Calculated properties

Within r2SCAN meta-GGA, monoclinic NdCuS2 (P21/c, #14) is found to have a K0 of 81 GPa.
Within r2SCAN meta-GGA, monoclinic ordered Cs0.5Rb0.5TaO3 (C2/m, #12) is found to have a K0 of 68 GPa.
tetragonal NdOs4B4 (P42/n, #86) was studied in DFT (PBE), where its K0 equals 257 GPa.
hexagonal Li2CdSi (P63/mmc, #194) was studied in r2SCAN meta-GGA, where its K0 equals 45 GPa.
orthorhombic IrBi2 (Pbcn, #60) was studied in r2SCAN meta-GGA, where its K0 equals 101 GPa.
Within r2SCAN meta-GGA, monoclinic KPrP4O12 (P21, #4) is found to have a K0 of 47 GPa.
Within r2SCAN meta-GGA, rhombohedral GdCl3 (gadolinium(III) chloride) (R-3c, #167) is found to have a K0 of 16 GPa.
orthorhombic Ba2BiInSe5 (Cmc21, #36) was studied in r²SCAN+rVV10, where its K0 equals 41 GPa.